Calculated properties

- KAuI2 in P21/c, No. 14: r2SCAN+rVV10 bulk modulus K 12 GPa
- TaAl2B6 in P6/mmm, No. 191, no spin: DFT (PBE) bulk modulus K 210 GPa